hexagonal Ta4AlB10 in P6/mmm | LDA+SOC | N(E) within ~0.4 eV of E_F 0.261 states/eV per atom
monoclinic Fe2Hf3Si4 in C2/m, neutral Fe antisite on the Si site (next to 1 Fe and 2 Si), 36-atom cell | HISS (remark: doubtful: the cells may be in different spin or electronic states, so their differences needn't come from the stated change) | N(E) within ~0.4 eV of E_F 0.275 states/eV per atom | total magnetic moment per cell 16.72 μ_B
trigonal Ta2Ru in P-3m1, Hf replacing Ta (next to 5 Ru and 3 Ta), 1 in 24 | mBEEF | N(E) within ~0.4 eV of E_F 0.450 states/eV per atom
Sr3Fe2GaO9 in P-3m1, neutral Fe vacancy, 45-atom cell | hybrid DFT (HSE06) | N(E) within ~0.4 eV of E_F 0.115 states/eV per atom | degree of spin polarisation around E_F -90.82 % | total magnetic moment per cell 17 μ_B | highest spin moment of any atom 2.871 μ_B